Simulation summary

A sheet of TiSnS3Se was studied in r2SCAN+rVV10 (remark: doubtful), where its ionization potential equals 6.31 eV. The (010) surface of Mg2Cd2HgS5 (Cm) (4.1 Å film) was studied in DFT-PBEsol, where its ionization potential equals 6.17 eV. Within DFT-r2SCAN, a free-standing 2D crystal of CdPSe₂S is found to have an ionization potential of 6.07 eV. Within DFT-r2SCAN, the (100) surface of Hg4ZnSe2Te3 (Imm2) (6.6 Å film) is found to have an ionization potential of 5.17 eV. CaAlSiH(112̄0) surface (P3m1) (t_film = 6.2 Å) was studied in HSE12, where its ionization potential equals 4.61 eV. The (11-20) surface of CdHgZn3Te5 (R3m) (4.4 Å film) was studied in DFT-PBEsol, where its ionization potential equals 5.32 eV. gallium tantalate(110) surface (Pnc2) (t_film = 8.5 Å) was studied in DFT-r2SCAN, where its ionization potential equals 8.66 eV. Within N12-SX, Hg₃STe₂(100) surface (I4̄m2) (t_film = 8.9 Å) is found to have an ionization potential of 5.21 eV. Ba₂GeO₂S₂(010) surface (P2₁/m) (t_film = 12.2 Å) was studied in N12, where its ionization potential equals 5.38 eV. Sr₂ScO₃Cl(100) surface (P4/nmm) (t_film = 10.2 Å) was studied in vdW-DF2, where its ionization potential equals 4.39 eV. Within HSE03, cotunnite-type europium dichloride(010) surface (t_film = 8.8 Å) is found to have an ionization potential of 5.33 eV. full-Heusler Ba₂AuSb(110) surface (t_film = 8.6 Å) was studied in HISS, where its ionization potential equals 3.35 eV.